Ta4NbCr3C4 [Pm] by PBEsol -> density of states within about 0.4 eV of the Fermi level 0.550 states/eV per atom
Pt2Ge [Pnma] by PBEsol -> density of states within about 0.4 eV of the Fermi level 0.256 states/eV per atom